Relaxed structures from a DFT study of OH on Se's site in free-standing monolayer WSe2 (2H) under 2% biaxial compression

They can include metastable forms and reference structures, such as a clean host or a free molecule. Learned potentials proposed many of the starting structures, and made any amorphous part.

A slab (HOSe71W36, charge -2, net moment 1 μB), relaxed in r2SCAN+rVV10:
109
Lattice="19.3992 0 0 -9.6996 16.8002 0 0 0 19" pbc="T T F"
Se 0.001 1.867 7.322
Se 3.226 1.893 7.652
Se 6.464 1.87 7.68
Se 9.702 1.876 7.71
Se 12.933 1.871 7.678
Se 16.182 1.909 7.666
Se -1.643 4.642 7.659
Se 1.638 4.634 7.661
Se 4.863 4.673 7.689
Se 8.088 4.668 7.717
Se 11.313 4.671 7.711
Se 14.528 4.681 7.679
Se -3.236 7.464 7.678
Se 0.002 7.464 7.662
Se 3.235 7.465 7.68
Se 6.469 7.471 7.717
Se 9.7 7.467 7.716
Se 12.928 7.468 7.71
Se -4.858 10.261 7.714
Se -1.617 10.263 7.701
Se 1.621 10.266 7.695
Se 4.855 10.266 7.705
Se 8.082 10.263 7.715
Se 11.316 10.263 7.714
Se 9.703 13.049 7.685
Se -6.47 13.068 7.68
Se -3.237 13.068 7.701
Se 0 13.067 7.691
Se 3.237 13.064 7.694
Se 6.469 13.066 7.679
Se -8.107 15.857 7.65
Se -4.85 15.869 7.655
Se -1.617 15.871 7.699
Se 1.619 15.871 7.698
Se 4.854 15.869 7.667
Se 8.129 15.865 7.666
W 3.227 0.003 9.325
W 16.184 0.014 9.324
W 0.029 0.228 9.251
W -1.412 2.697 9.251
W 1.428 2.672 9.251
W -0.003 5.585 9.325
W 6.442 0.006 9.374
W 9.703 0.005 9.388
W 12.951 0.007 9.373
W 4.855 2.811 9.366
W 8.069 2.79 9.395
W 11.335 2.795 9.395
W 14.532 2.829 9.365
W 3.249 5.6 9.365
W 6.463 5.598 9.397
W 9.704 5.604 9.407
W 12.937 5.599 9.397
W 16.136 5.6 9.365
W -4.837 8.384 9.395
W -1.609 8.377 9.373
W 1.614 8.384 9.373
W 4.832 8.399 9.395
W 8.087 8.401 9.407
W 11.315 8.397 9.407
W -6.47 11.219 9.395
W -3.235 11.198 9.388
W 0.005 11.203 9.383
W 3.24 11.198 9.388
W 6.462 11.218 9.395
W 9.701 11.205 9.397
W -4.868 14.022 9.374
W -1.613 14.001 9.383
W 1.617 13.998 9.382
W 4.863 14.009 9.373
W 8.095 13.98 9.365
W 11.307 13.987 9.365
O -0.001 1.866 10.687
Se 3.133 1.876 11.001
Se 16.275 1.892 10.983
Se -1.581 4.57 10.992
Se 1.577 4.562 10.99
Se 0.002 7.417 11.05
Se -8.138 15.947 11.002
Se 4.895 15.892 11.044
Se 8.161 15.954 10.982
Se 6.433 1.861 11.079
Se 9.702 1.867 11.078
Se 12.964 1.861 11.081
Se 4.833 4.656 11.069
Se 8.077 4.659 11.085
Se 11.323 4.662 11.091
Se 14.558 4.663 11.078
Se -3.212 7.443 11.081
Se 3.211 7.443 11.079
Se 6.456 7.467 11.085
Se 9.7 7.467 11.1
Se 12.941 7.464 11.092
Se -4.851 10.265 11.075
Se -1.611 10.25 11.063
Se 1.616 10.254 11.069
Se 4.847 10.27 11.082
Se 8.079 10.277 11.087
Se 11.318 10.276 11.088
Se -6.478 13.099 11.08
Se -3.244 13.079 11.063
Se 0.001 13.067 11.075
Se 3.245 13.075 11.069
Se 6.476 13.098 11.079
Se 9.702 13.084 11.073
Se -4.892 15.893 11.057
Se -1.63 15.872 11.065
Se 1.633 15.872 11.066
H 0 1.865 11.678

A slab (HOSe71W36, charge -2, net moment 1 μB), relaxed in r2SCAN+rVV10:
109
Lattice="19.3992 0 0 -9.6996 16.8002 0 0 0 19" pbc="T T F"
Se -0.014 1.852 7.155
Se 3.228 1.878 7.334
Se -1.635 4.648 7.326
Se 1.619 4.652 7.338
Se 6.449 13.048 7.317
Se 9.71 13.047 7.31
Se -8.105 15.874 7.334
Se -4.836 15.86 7.349
Se 8.092 15.874 7.277
Se 6.465 1.871 7.383
Se 9.704 1.87 7.399
Se 12.936 1.864 7.39
Se 16.164 1.852 7.37
Se 4.86 4.667 7.378
Se 8.085 4.659 7.391
Se 11.313 4.665 7.402
Se 14.552 4.669 7.365
Se -3.234 7.462 7.381
Se -0.001 7.468 7.36
Se 3.234 7.457 7.381
Se 6.466 7.464 7.388
Se 9.701 7.462 7.394
Se 12.933 7.462 7.396
Se -4.842 10.264 7.387
Se -1.616 10.26 7.376
Se 1.613 10.267 7.384
Se 4.85 10.255 7.374
Se 8.081 10.252 7.366
Se 11.322 10.258 7.376
Se -6.469 13.069 7.366
Se -3.228 13.068 7.381
Se 0.002 13.068 7.389
Se 3.236 13.072 7.382
Se -1.609 15.865 7.385
Se 1.629 15.868 7.396
Se 4.885 15.889 7.393
W 8.079 14.021 8.93
W 3.236 0.007 9.016
W 19.335 0.081 8.985
W 1.523 2.74 8.964
W -1.533 2.758 8.975
W -0.015 5.574 9.024
W 6.472 11.207 9.047
W 9.696 11.209 9.042
W 4.881 13.993 9.046
W 11.285 14.012 9.022
W 12.948 0.009 9.08
W 4.822 2.797 9.056
W 8.078 2.798 9.084
W 11.327 2.797 9.087
W 14.557 2.82 9.057
W -3.218 5.573 9.057
W 3.222 5.576 9.056
W 6.472 5.595 9.08
W 9.687 5.597 9.088
W 12.951 5.593 9.08
W -4.846 8.395 9.076
W -1.61 8.389 9.064
W 1.614 8.387 9.063
W 4.844 8.396 9.074
W 8.081 8.399 9.075
W 11.316 8.403 9.079
W -6.467 11.208 9.064
W -3.22 11.197 9.073
W -0.012 11.194 9.074
W 3.242 11.197 9.067
W -4.858 14.009 9.057
W -1.617 14 9.076
W 1.622 13.996 9.078
W -3.241 16.794 9.065
W 0.001 16.797 9.084
W 6.596 16.784 9.096
O -0.008 1.871 10.015
Se 3.134 1.864 10.702
Se 16.243 1.906 10.722
Se -1.578 4.582 10.722
Se 1.57 4.579 10.702
Se 0.001 7.43 10.74
Se 8.085 10.285 10.744
Se -6.503 13.097 10.731
Se 3.265 13.072 10.746
Se 6.527 13.121 10.713
Se 9.652 13.129 10.697
Se -8.129 15.937 10.685
Se -4.877 15.876 10.742
Se 4.907 15.873 10.745
Se 6.433 1.865 10.757
Se 9.701 1.867 10.775
Se 12.967 1.87 10.765
Se 4.832 4.652 10.753
Se 8.075 4.658 10.781
Se 11.321 4.667 10.772
Se 14.577 4.662 10.769
Se -3.219 7.444 10.753
Se 3.22 7.441 10.75
Se 6.461 7.471 10.768
Se 9.697 7.475 10.77
Se 12.937 7.466 10.765
Se -1.615 10.249 10.767
Se -4.85 10.272 10.758
Se 1.619 10.258 10.753
Se 4.865 10.277 10.755
Se 11.305 10.292 10.752
Se -3.247 13.075 10.76
Se 0.002 13.064 10.766
Se -1.628 15.866 10.766
Se 1.632 15.864 10.767
Se 8.215 16.124 10.959
H 18.107 0.646 11.845

A slab (HOSe71W36, charge -2, net moment 3 μB), relaxed in r2SCAN+rVV10:
109
Lattice="19.3992 0 0 -9.6996 16.8002 0 0 0 19" pbc="T T F"
Se -0.035 1.887 7.636
Se 16.145 1.878 7.844
Se -1.637 4.679 7.844
Se 1.619 4.672 7.809
Se -4.802 15.839 7.795
Se 8.079 15.861 7.81
Se 3.24 1.875 7.871
Se 6.469 1.86 7.92
Se 9.698 1.869 7.933
Se 12.926 1.871 7.915
Se 4.856 4.666 7.915
Se 8.078 4.671 7.937
Se 11.308 4.67 7.938
Se 14.53 4.678 7.902
Se -3.24 7.47 7.915
Se -0.001 7.471 7.9
Se 3.244 7.454 7.935
Se 6.471 7.467 7.94
Se 9.692 7.471 7.94
Se 12.925 7.472 7.938
Se -4.853 10.266 7.933
Se -1.612 10.272 7.915
Se 1.625 10.263 7.927
Se 4.849 10.267 7.923
Se 8.085 10.262 7.94
Se 11.309 10.268 7.937
Se -6.46 13.067 7.92
Se -3.226 13.058 7.926
Se 0.003 13.065 7.914
Se 3.24 13.061 7.927
Se 6.482 13.063 7.934
Se 9.702 13.061 7.914
Se -8.088 15.856 7.871
Se -1.606 15.865 7.926
Se 1.614 15.86 7.915
Se 4.846 15.865 7.9
H 1.57 0.959 9.406
W 16.204 0.011 9.547
W 19.307 0.089 9.491
W -1.569 2.772 9.469
W 1.493 2.835 9.492
W 0.01 5.561 9.547
W 9.712 0 9.614
W 4.839 2.803 9.59
W 8.08 2.799 9.621
W 11.318 2.799 9.619
W 14.571 2.808 9.583
W 3.189 5.544 9.592
W 6.457 5.599 9.625
W 9.691 5.605 9.633
W 12.933 5.6 9.618
W 16.169 5.577 9.583
W -4.848 8.398 9.619
W -1.614 8.4 9.599
W 1.61 8.386 9.604
W 4.859 8.414 9.626
W 8.082 8.4 9.636
W 11.308 8.404 9.633
W -6.467 11.203 9.621
W -3.227 11.189 9.614
W 0.001 11.203 9.613
W 3.239 11.196 9.62
W 6.459 11.185 9.626
W 9.695 11.209 9.625
W -1.606 13.994 9.61
W 1.615 13.998 9.613
W 4.859 14.012 9.604
W 11.307 14.008 9.59
W -4.84 14.059 9.596
W 8.109 14.065 9.592
W -6.33 16.721 9.55
W -3.28 16.763 9.597
W 3.234 16.797 9.599
O -0.061 1.901 10.534
Se 3.141 1.857 11.218
Se 16.254 1.877 11.23
Se -1.582 4.585 11.23
Se -8.121 15.951 11.219
Se 6.436 1.851 11.288
Se 9.7 1.862 11.306
Se 12.965 1.867 11.288
Se 1.557 4.587 11.288
Se 4.819 4.643 11.292
Se 8.069 4.66 11.318
Se 11.323 4.661 11.312
Se 14.568 4.656 11.291
Se -3.218 7.438 11.288
Se -0.005 7.418 11.265
Se 3.22 7.428 11.283
Se 6.459 7.46 11.322
Se 9.695 7.469 11.331
Se 12.941 7.463 11.312
Se -4.846 10.268 11.306
Se -1.61 10.258 11.304
Se 1.617 10.25 11.299
Se 4.842 10.271 11.328
Se 8.085 10.276 11.321
Se 11.314 10.282 11.318
Se -6.468 13.1 11.287
Se -3.237 13.07 11.29
Se 0 13.066 11.312
Se 3.248 13.074 11.299
Se 6.493 13.097 11.284
Se 9.704 13.104 11.292
Se -1.622 15.868 11.289
Se 1.628 15.865 11.304
Se 4.889 15.895 11.266
Se 8.121 15.958 11.287
Se -4.848 15.865 11.364

A slab (HOSe71W36, charge +1), relaxed in HSE06:
109
Lattice="19.3288 0 0 -9.6644 16.7392 0 0 0 19" pbc="T T F"
Se 0 1.86 7.586
Se 3.232 1.873 7.675
Se 6.446 1.865 7.724
Se 9.665 1.864 7.735
Se 12.883 1.865 7.724
Se 16.097 1.873 7.675
Se -1.627 4.652 7.675
Se 1.627 4.652 7.675
Se 4.84 4.654 7.722
Se 8.057 4.653 7.738
Se 11.273 4.653 7.738
Se 14.489 4.654 7.722
Se -3.228 7.439 7.724
Se 0 7.445 7.709
Se 3.228 7.44 7.724
Se 6.447 7.44 7.738
Se 9.665 7.439 7.744
Se 12.882 7.44 7.738
Se -4.835 10.227 7.735
Se -1.613 10.23 7.727
Se 1.613 10.23 7.727
Se 4.836 10.227 7.735
Se 8.055 10.225 7.738
Se 11.274 10.225 7.738
Se -6.446 13.013 7.724
Se -3.222 13.017 7.727
Se 0 13.019 7.729
Se 3.222 13.017 7.727
Se 6.446 13.013 7.724
Se 9.665 13.01 7.722
Se -8.059 15.794 7.675
Se -4.827 15.806 7.709
Se -1.609 15.811 7.727
Se 1.609 15.811 7.727
Se 4.828 15.806 7.709
Se 8.06 15.794 7.675
W 0 0.033 9.314
W -1.582 2.773 9.314
W 1.582 2.773 9.314
W 3.2 0.012 9.367
W 6.436 0.004 9.405
W 9.665 0.001 9.416
W 12.894 0.004 9.405
W 16.129 0.012 9.367
W 4.816 2.788 9.399
W 8.049 2.791 9.42
W 11.28 2.791 9.42
W 14.514 2.788 9.399
W -3.211 5.566 9.399
W 0 5.555 9.367
W 3.212 5.566 9.399
W 6.441 5.578 9.421
W 9.665 5.579 9.428
W 12.888 5.578 9.421
W -4.831 8.365 9.42
W -1.611 8.361 9.405
W 1.611 8.361 9.405
W 4.831 8.365 9.42
W 8.053 8.37 9.428
W 11.276 8.37 9.428
W -6.446 11.163 9.42
W -3.223 11.159 9.416
W 0 11.156 9.413
W 3.223 11.159 9.416
W 6.447 11.163 9.42
W 9.665 11.162 9.421
W -8.06 13.965 9.399
W -4.84 13.954 9.405
W -1.613 13.951 9.413
W 1.614 13.951 9.413
W 4.84 13.954 9.405
W 8.061 13.965 9.399
O 0 1.86 10.451
Se 3.158 1.862 11.052
Se 6.423 1.86 11.093
Se 9.665 1.859 11.104
Se 12.906 1.86 11.093
Se 16.172 1.862 11.052
Se -1.581 4.593 11.052
Se 1.581 4.593 11.052
Se 4.817 4.641 11.092
Se 8.049 4.647 11.11
Se 11.281 4.647 11.11
Se 14.512 4.641 11.092
Se -3.211 7.422 11.094
Se 0 7.408 11.075
Se 3.212 7.422 11.094
Se 6.438 7.436 11.11
Se 9.665 7.439 11.115
Se 12.891 7.436 11.11
Se -4.831 10.23 11.104
Se -1.609 10.22 11.096
Se 1.61 10.22 11.096
Se 4.832 10.23 11.104
Se 8.054 10.235 11.11
Se 11.275 10.235 11.11
Se -6.453 13.037 11.094
Se -3.229 13.025 11.096
Se 0 13.019 11.097
Se 3.229 13.025 11.096
Se 6.453 13.037 11.094
Se 9.665 13.037 11.092
Se -4.859 15.825 11.075
Se -1.619 15.813 11.096
Se 1.619 15.813 11.096
Se 4.86 15.825 11.075
Se -8.087 15.863 11.052
Se 8.088 15.863 11.052
H 0 1.86 11.414

A slab (HOSe71W36, net moment 1 μB), relaxed in HSE06:
109
Lattice="19.3288 0 0 -9.6644 16.7392 0 0 0 19" pbc="T T F"
Se 0 1.86 7.487
Se 3.222 1.876 7.647
Se 16.108 1.876 7.648
Se -1.625 4.641 7.647
Se 1.626 4.641 7.647
Se -8.068 15.801 7.647
Se 8.069 15.801 7.648
Se 6.443 1.867 7.694
Se 9.665 1.865 7.707
Se 12.887 1.867 7.695
Se 4.844 4.656 7.688
Se 8.057 4.653 7.711
Se 11.274 4.653 7.711
Se 14.487 4.655 7.689
Se -3.226 7.435 7.694
Se 0.001 7.443 7.674
Se 3.228 7.436 7.694
Se 6.448 7.44 7.71
Se 9.665 7.439 7.717
Se 12.882 7.44 7.711
Se -4.836 10.227 7.707
Se -1.613 10.229 7.697
Se 1.614 10.229 7.697
Se 4.837 10.227 7.707
Se 8.056 10.225 7.711
Se 11.274 10.225 7.711
Se -6.449 13.016 7.694
Se -3.222 13.017 7.697
Se 0.001 13.019 7.698
Se 3.224 13.017 7.698
Se 6.45 13.016 7.694
Se 9.665 13.007 7.688
Se -4.828 15.807 7.674
Se -1.608 15.812 7.697
Se 1.611 15.812 7.698
Se 4.83 15.808 7.675
W 3.204 0.01 9.332
W 16.127 0.01 9.333
W 0.001 0.1 9.273
W -1.523 2.74 9.273
W 1.525 2.739 9.272
W 0.001 5.558 9.332
W 6.432 0.003 9.373
W 9.665 0.002 9.386
W 12.898 0.003 9.374
W 4.817 2.798 9.365
W 8.048 2.789 9.391
W 11.282 2.789 9.392
W 14.514 2.798 9.366
W 3.222 5.561 9.365
W 6.44 5.578 9.392
W 9.665 5.579 9.401
W 12.89 5.578 9.393
W 16.109 5.561 9.366
W -4.828 8.364 9.391
W -1.607 8.358 9.373
W 1.608 8.358 9.373
W 4.83 8.364 9.391
W 8.054 8.37 9.401
W 11.276 8.369 9.401
W -6.445 11.165 9.391
W -3.223 11.158 9.385
W 0.001 11.157 9.382
W 3.224 11.158 9.386
W 6.447 11.165 9.391
W 9.665 11.163 9.392
W -4.84 13.958 9.373
W -1.612 13.95 9.382
W 1.613 13.95 9.382
W 4.841 13.958 9.374
W 8.07 13.959 9.366
W 11.26 13.959 9.365
O 0.001 1.86 10.531
Se 3.137 1.863 11.013
Se 16.194 1.863 11.014
Se -1.57 4.574 11.014
Se 1.572 4.574 11.013
Se 0.001 7.403 11.044
Se -4.864 15.828 11.044
Se 4.865 15.827 11.045
Se -8.098 15.882 11.013
Se 8.101 15.882 11.014
Se 6.416 1.86 11.061
Se 9.665 1.858 11.074
Se 12.914 1.86 11.062
Se 4.817 4.64 11.065
Se 8.048 4.646 11.081
Se 11.282 4.646 11.082
Se 14.513 4.641 11.067
Se -3.207 7.415 11.062
Se 3.208 7.415 11.061
Se 6.437 7.436 11.081
Se 9.665 7.44 11.087
Se 12.893 7.436 11.082
Se -4.83 10.23 11.074
Se -1.608 10.219 11.064
Se 1.61 10.218 11.064
Se 4.832 10.23 11.074
Se 8.054 10.237 11.081
Se 11.276 10.237 11.081
Se -6.456 13.043 11.061
Se -3.229 13.026 11.064
Se 0.001 13.019 11.067
Se 3.231 13.026 11.064
Se 6.458 13.043 11.062
Se 9.665 13.037 11.066
Se -1.62 15.813 11.064
Se 1.621 15.813 11.065
H 0.001 1.86 11.513

A slab (HOSe71W36, net moment 1 μB), relaxed in HSE06:
109
Lattice="19.3288 0 0 -9.6644 16.7392 0 0 0 19" pbc="T T F"
Se 0.001 1.859 7.486
Se 3.222 1.876 7.649
Se 16.108 1.877 7.646
Se -1.625 4.641 7.647
Se 1.626 4.641 7.648
Se -8.067 15.8 7.649
Se 8.069 15.8 7.647
Se 6.442 1.867 7.697
Se 9.664 1.866 7.708
Se 12.886 1.868 7.693
Se 4.844 4.656 7.692
Se 8.056 4.654 7.715
Se 11.272 4.654 7.714
Se 14.485 4.657 7.689
Se -3.228 7.435 7.695
Se 0 7.443 7.675
Se 3.228 7.435 7.696
Se 6.448 7.439 7.715
Se 9.665 7.439 7.722
Se 12.881 7.44 7.715
Se -4.838 10.226 7.71
Se -1.614 10.229 7.698
Se 1.614 10.228 7.697
Se 4.838 10.225 7.708
Se 8.057 10.224 7.715
Se 11.273 10.225 7.716
Se -6.45 13.015 7.697
Se -3.224 13.016 7.698
Se -0.001 13.019 7.696
Se 3.224 13.016 7.696
Se 6.451 13.015 7.695
Se 9.665 13.006 7.691
Se -4.829 15.807 7.676
Se -1.61 15.812 7.698
Se 1.609 15.812 7.696
Se 4.83 15.807 7.672
W 3.203 0.01 9.335
W 16.126 0.01 9.331
W 0 0.1 9.273
W -1.523 2.739 9.272
W 1.524 2.739 9.274
W 0 5.558 9.333
W 6.432 0.003 9.375
W 9.665 0.002 9.385
W 12.898 0.003 9.371
W 4.816 2.798 9.368
W 8.047 2.789 9.394
W 11.282 2.789 9.392
W 14.513 2.798 9.365
W 3.221 5.561 9.368
W 6.44 5.577 9.397
W 9.665 5.579 9.405
W 12.889 5.577 9.395
W 16.108 5.561 9.366
W -4.829 8.364 9.394
W -1.608 8.358 9.374
W 1.608 8.358 9.374
W 4.829 8.364 9.394
W 8.054 8.369 9.406
W 11.276 8.369 9.406
W -6.446 11.165 9.395
W -3.223 11.158 9.387
W 0 11.157 9.381
W 3.224 11.158 9.385
W 6.446 11.165 9.393
W 9.665 11.163 9.397
W -4.841 13.957 9.376
W -1.613 13.95 9.381
W 1.613 13.95 9.379
W 4.841 13.957 9.372
W 8.07 13.959 9.367
W 11.26 13.959 9.368
O 0 1.86 10.532
Se 3.135 1.863 11.015
Se 16.193 1.862 11.012
Se -1.57 4.573 11.013
Se 1.57 4.573 11.014
Se 0 7.402 11.044
Se -4.864 15.827 11.046
Se 4.864 15.827 11.042
Se -8.1 15.882 11.015
Se 8.099 15.882 11.013
Se 6.415 1.859 11.064
Se 9.665 1.857 11.075
Se 12.915 1.858 11.061
Se 4.816 4.64 11.07
Se 8.047 4.645 11.086
Se 11.283 4.644 11.084
Se 14.513 4.639 11.067
Se -3.206 7.414 11.063
Se 3.207 7.415 11.063
Se 6.436 7.436 11.086
Se 9.665 7.439 11.093
Se 12.893 7.435 11.085
Se -4.83 10.23 11.077
Se -1.608 10.218 11.064
Se 1.609 10.219 11.063
Se 4.83 10.231 11.075
Se 8.053 10.237 11.085
Se 11.276 10.237 11.086
Se -6.456 13.044 11.065
Se -3.229 13.026 11.065
Se 0.001 13.019 11.065
Se 3.23 13.026 11.062
Se 6.456 13.044 11.062
Se 9.664 13.038 11.069
Se -1.62 15.812 11.064
Se 1.622 15.813 11.062
H 0 1.859 11.514

A slab (HOSe71W36, charge -1), relaxed in HSE06:
109
Lattice="19.3288 0 0 -9.6644 16.7392 0 0 0 19" pbc="T T F"
Se 0 1.859 7.341
Se 3.203 1.891 7.647
Se 16.126 1.89 7.647
Se -1.628 4.618 7.647
Se 1.629 4.618 7.647
Se -8.089 15.81 7.647
Se 8.09 15.81 7.647
Se 6.439 1.866 7.676
Se 9.665 1.866 7.694
Se 12.89 1.866 7.676
Se 4.85 4.66 7.671
Se 8.058 4.653 7.698
Se 11.271 4.653 7.698
Se 14.479 4.66 7.671
Se -3.225 7.433 7.676
Se 0 7.436 7.653
Se 3.226 7.433 7.676
Se 6.448 7.441 7.698
Se 9.665 7.439 7.705
Se 12.881 7.441 7.698
Se -4.837 10.226 7.694
Se -1.613 10.227 7.684
Se 1.614 10.227 7.684
Se 4.838 10.226 7.694
Se 8.055 10.224 7.698
Se 11.274 10.224 7.698
Se -6.451 13.019 7.676
Se -3.225 13.018 7.684
Se 0 13.019 7.682
Se 3.225 13.018 7.684
Se 6.451 13.019 7.676
Se 9.665 12.999 7.671
Se -4.835 15.811 7.654
Se -1.611 15.813 7.684
Se 1.612 15.813 7.684
Se 4.835 15.811 7.654
W 0 0.214 9.247
W -1.425 2.683 9.247
W 1.425 2.682 9.246
W 3.205 0.009 9.312
W 16.124 0.009 9.313
W 4.83 2.814 9.35
W 14.499 2.814 9.35
W 0 5.561 9.312
W 3.241 5.565 9.35
W 16.088 5.565 9.35
W 6.426 0.003 9.357
W 9.665 0.002 9.37
W 12.903 0.003 9.357
W 8.044 2.786 9.377
W 11.285 2.786 9.377
W 6.442 5.579 9.379
W 9.665 5.579 9.388
W 12.887 5.579 9.379
W -4.824 8.363 9.377
W -1.604 8.353 9.357
W 1.605 8.353 9.357
W 4.825 8.363 9.377
W 8.053 8.37 9.388
W 11.276 8.37 9.388
W -6.445 11.169 9.377
W -3.224 11.158 9.37
W 0 11.157 9.366
W 3.224 11.158 9.37
W 6.445 11.169 9.377
W 9.665 11.16 9.379
W 8.076 13.939 9.35
W 11.253 13.939 9.35
W -4.843 13.963 9.357
W -1.613 13.95 9.366
W 1.613 13.95 9.366
W 4.844 13.963 9.357
O 0 1.86 10.673
Se 3.118 1.873 10.979
Se 6.411 1.858 11.049
Se 12.918 1.858 11.049
Se 16.211 1.873 10.98
Se -1.57 4.553 10.979
Se 1.57 4.553 10.979
Se -3.203 7.413 11.049
Se 0 7.393 11.028
Se 3.204 7.413 11.049
Se -1.608 10.215 11.046
Se 1.609 10.215 11.046
Se -6.457 13.048 11.049
Se -3.232 13.028 11.046
Se 0 13.019 11.05
Se 3.232 13.028 11.046
Se 6.457 13.048 11.049
Se -4.872 15.832 11.029
Se -1.624 15.814 11.046
Se 1.624 15.814 11.046
Se 4.873 15.832 11.029
Se -8.117 15.892 10.98
Se 8.117 15.892 10.98
Se 9.665 1.858 11.058
Se 4.822 4.644 11.055
Se 8.048 4.644 11.067
Se 11.281 4.644 11.067
Se 14.507 4.644 11.055
Se 6.436 7.437 11.067
Se 9.665 7.439 11.074
Se 12.894 7.437 11.067
Se -4.83 10.23 11.058
Se 4.831 10.23 11.058
Se 8.052 10.237 11.067
Se 11.277 10.237 11.067
Se 9.665 13.031 11.056
H 0 1.861 11.659

A slab (HOSe71W36, charge +1), relaxed in rev-vdW-DF2:
109
Lattice="19.4298 0 0 -9.7149 16.8267 0 0 0 19" pbc="T T F"
Se 0.001 1.869 7.561
Se 3.251 1.882 7.653
Se 6.48 1.876 7.704
Se 9.715 1.874 7.716
Se 12.95 1.876 7.704
Se 16.18 1.882 7.653
Se -1.636 4.678 7.652
Se 1.636 4.679 7.653
Se 4.866 4.679 7.702
Se 8.099 4.677 7.719
Se 11.331 4.677 7.719
Se 14.564 4.679 7.702
Se -3.246 7.479 7.704
Se 0 7.485 7.688
Se 3.246 7.479 7.704
Se 6.481 7.48 7.719
Se 9.715 7.479 7.725
Se 12.949 7.48 7.719
Se -4.861 10.281 7.716
Se -1.622 10.284 7.708
Se 1.622 10.284 7.708
Se 4.861 10.281 7.716
Se 8.097 10.279 7.719
Se 11.333 10.279 7.719
Se -6.48 13.081 7.705
Se -3.239 13.085 7.708
Se 0 13.088 7.71
Se 3.239 13.085 7.708
Se 6.48 13.081 7.704
Se 9.715 13.078 7.702
Se -8.1 15.875 7.654
Se -4.852 15.889 7.689
Se -1.618 15.894 7.708
Se 1.618 15.894 7.708
Se 4.853 15.889 7.689
Se 8.101 15.875 7.653
W 0 0.032 9.312
W -1.591 2.788 9.311
W 1.592 2.789 9.311
W 3.217 0.013 9.366
W 6.469 0.005 9.406
W 9.715 0.002 9.417
W 12.962 0.005 9.406
W 16.214 0.013 9.365
W 4.841 2.803 9.4
W 8.091 2.806 9.422
W 11.339 2.806 9.421
W 14.59 2.802 9.399
W -3.228 5.595 9.399
W 0 5.583 9.365
W 3.228 5.596 9.399
W 6.475 5.608 9.422
W 9.715 5.609 9.43
W 12.955 5.608 9.422
W -1.619 8.404 9.406
W 1.62 8.404 9.406
W 4.857 8.408 9.421
W 8.096 8.414 9.43
W 11.335 8.414 9.43
W 14.573 8.408 9.421
W -6.48 11.221 9.422
W -3.24 11.217 9.417
W 0 11.214 9.414
W 3.24 11.217 9.417
W 6.481 11.221 9.422
W 9.715 11.22 9.423
W -8.102 14.038 9.4
W -4.866 14.027 9.406
W -1.622 14.024 9.414
W 1.622 14.024 9.414
W 4.866 14.027 9.406
W 8.103 14.038 9.4
O 0.001 1.87 10.46
Se 3.171 1.873 11.072
Se 6.456 1.87 11.115
Se 9.715 1.869 11.126
Se 12.974 1.87 11.115
Se 16.259 1.872 11.072
Se -1.588 4.615 11.072
Se 1.588 4.614 11.071
Se 4.842 4.666 11.113
Se 8.091 4.671 11.133
Se 11.34 4.671 11.132
Se 14.588 4.665 11.113
Se 0 7.445 11.095
Se -3.228 7.46 11.115
Se 3.228 7.46 11.115
Se 6.471 7.476 11.133
Se 9.715 7.479 11.138
Se 12.959 7.476 11.133
Se -4.857 10.283 11.126
Se -1.618 10.273 11.118
Se 1.618 10.273 11.118
Se 4.857 10.283 11.126
Se 8.096 10.289 11.133
Se 11.334 10.289 11.133
Se -6.487 13.106 11.116
Se -3.246 13.093 11.118
Se 0 13.087 11.119
Se 3.246 13.094 11.118
Se 6.487 13.106 11.115
Se 9.715 13.105 11.114
Se -8.132 15.949 11.072
Se -4.886 15.909 11.097
Se -1.628 15.896 11.118
Se 1.628 15.896 11.118
Se 4.887 15.909 11.096
Se 8.133 15.949 11.072
H 0.002 1.871 11.439
